Computed values

crystal & system & functional & remark & result \\
\hline
Ga2O3 (amorphous) & O atom (of a hydroxyl; neighbours Ga at 1.84 Å (which has 4 O), Ga at 1.87 Å (5 O); H at 1.006 Å; 1.01 Å from the defect) at interstitial H (charge +1; as a hydroxyl; nearest metals Ga at 2.3 Å, Ga at 2.4 Å, Ga at 2.4 Å, Ga at 2.8 Å and Ga at 3.0 Å) & HSE06 ΔSCF on r²SCAN geometries & a learned potential made the glass; without the cell's charged background, about 0.2 eV higher per unit of positive charge & O 1s core-level binding energy shift relative to the O average in the defect-free film 1.43 eV \\
Ru(0001) (clean surface) & reaction SiH2(NEt2)2 → SiH(NEt2)2* + H* (SiH2(NEt2)2 = bis(diethylamino)silane), 1.57 nm² cell, gas at 10 Pa & transition-state theory on r²SCAN+rVV10 & this method missed its lab check on sticking probabilities; an upper limit; no saddle was found & log10 of the reactive sticking coefficient at 250 °C 0.0 \\
wurtzite AlN co-doped with Zn (12.5% of cation sites) and Ti (12.5% of cation sites) & stress-free, one quasi-random Al36Zn6Ti6N48 cell & r²SCAN+rVV10 & - & N effective coordination number 3.9; average bond distance of N to its bonded neighbors 1.905 angstrom \\
fcc Au & defect pair of cobalt on a lattice site and a gold vacancy, in the lowest form on its migration path & DFT-PBEsol & a rival form or path lies close; this method missed its lab check & lowest principal elastic dipole moment (positive sign: defect expands the lattice) -13.3 eV; P_2, elastic dipole tensor eigenvalue with P_1 ≤ P_2 ≤ P_3 (positive for expansion) -13.1 eV; largest principal value of the elastic dipole tensor (positive for lattice expansion) -13.1 eV \\